Computed values

crystal  space group  case  theory  remark  formation energy [eV]
Cs5RbCl6 (cesium rubidium chloride)  P-3m1  neutral interstitial H atom, relative to the pure elements, supercell of 36 atoms  r2SCAN+D3(BJ)-ATM  doubtful: it includes the strain energy of another functional's geometry  2.23
Ta2TiMoS8 (tantalum titanium molybdenum sulfide)  Pmm2  neutral Ta vacancy defect (site 2 of 2), relative to the pure elements, supercell of 24 atoms  r2SCAN+D3(BJ)  -  5.91
BN  P-6m2  neutral N vacancy defect (site 1 of 2), -3% biaxial (0001) strain, 36-atom supercell, B-rich conditions  rev-vdW-DF2  -  4.30
Cd2HgZnS4 (cadmium mercury zinc sulfide)  P3m1  neutral Zn vacancy defect, relative to the pure elements, supercell of 32 atoms  PET-MAD-S 1.6+D3(BJ) (machine-learned potential)  -  4.06
CdZn4SSe4  Cm  neutral Zn vacancy (site 2 of 4), 30-atom cell, from the pure elements  DFT (r2SCAN)  doubtful: it includes the strain energy of another functional's geometry  3.63
BiSb3Se6  -  neutral Se vacancy (site 4 of 6) in a sheet, 20-atom cell, from the pure elements  DFT (r2SCAN)  doubtful: it includes the strain energy of another functional's geometry  1.89
GeSb2Se2Te2  R3m  neutral Sb vacancy defect (next to 6 Se), relative to the pure elements, supercell of 28 atoms  optB88-vdW  -  1.40
Hf3ZrO8  Pmm2  neutral Hf vacancy (site 1 of 2), 24-atom cell, from the pure elements  MACE-MPA-0 (machine-learned potential)  -  15.86